| crystal | symmetry | system | functional | remark | result |
|---|---|---|---|---|---|
| BaTeSe6 | No. 148 | - | r2SCAN+rVV10 | - | density 5.49 g/cm^3; energy of cohesion 3.15 eV per atom; total density of states (TDOS) at EF 0.039 per eV per atom |
| MgRhSeCl3 | P21/m | - | r2SCAN+rVV10 | - | electron effective mass for density of states calculations 4.06 m_0; minimum directional electron effective mass 0.52 m_0; CB to CB+1 separation ΔE at the CBM k-point 0.39 eV; m*_DOS,h 3.02 m_0; hole effective mass in the lightest direction 1.94 m_0; hole effective mass in the heaviest direction 33.5 m_0 |
| CaZrN2 | R-3m | - | r²SCAN | - | volume 13.3 Å^3/atom |
| Th2C | No. 227 | - | r²SCAN | - | width of the photon-energy range with indefinite permittivity 0.00 eV; chroma C* 8; L* 79; CIELAB a* 1; CIE b* 8; plasma energy (minimum over polarisation directions) 3.48 eV |
| CaSnN2 | No. 194 | - | r²SCAN | - | density 5.93 g/cm^3; decomposition energy (negative if stable) 25 meV/atom; energy of cohesion 4.31 eV per atom |
| LuAlF6 | No. 148 | gap: HSE06, wavelength: 589, thickness: 500 | r²SCAN | - | theoretical Kane energy EP of the lowest direct interband transition 1.33 eV |
| WC-type NbN | - | - | PBEsol | - | λ⟨ω²⟩ 269 meV²; electron-phonon-coupling-weighted log-average phonon energy 37.3 meV |
| Re2O3NF2 | Pmmm | - | r2SCAN+rVV10 | - | volume 14.0 Å^3/atom |
| ordered Ta0.5Nb0.5B2 | No. 47 | - | r²SCAN | - | ΔEf -0.72 eV per atom |
| Co2Rh2CuB2 | Cmmm | - | PBEsol | - | density 9.72 g/cm^3; total density of states (TDOS) at EF 1.03 per eV per atom |
| PrRh2Hg2Tl5 | Amm2 | - | r2SCAN+rVV10 | 4f moments left out; the magnetic order is undecided | maximum local magnetic moment 0.23 Bohr magnetons; saturation magnetization 0.02 T; unsigned degree of spin polarisation at EF 0.0 %; energy change from FM to the most stable non-FM ordering 0.1 meV per magnetic atom |
| BiHgSn2F4 | P-1 | - | r²SCAN | - | density 6.82 g/cm^3; decomposition energy (negative if stable) 70 meV/atom; energy of cohesion 3.33 eV per atom |
| ordered SrMg0.5Zn1.5 | No. 187 | - | r²SCAN | - | volume 27.1 Å^3/atom |
| InSnSeCl | No. 63 | - | vdW-DF3-opt2 | - | magnetic moment 0.00 μ_B/atom |
| Dy2OS2 | No. 14 | - | Boltzmann equation in r2SCAN | - | wave-like tunneling fraction of the lattice thermal conductivity at 300 K from the Boltzmann transport equation with r2SCAN 6 %; r2SCAN direction-averaged lattice thermal conductivity κL at 300 K 3.74 W m⁻¹ K⁻¹; lattice thermal conductivity anisotropy ratio κ_max/κ_min at 300 K (BTE, r2SCAN) 1.36; κ_lat along the lowest-conductivity axis (T = 300 K, BTE, r²SCAN) 3.16 W m⁻¹ K⁻¹; r2SCAN average phonon linewidth-to-frequency ratio at 300 K 1.5 % |
| Lu2IrH2 | No. 139 | - | PBEsol | - | square-wire resistivity ρ (w = 8 nm, T = 300 K) 22.5 μΩ-cm |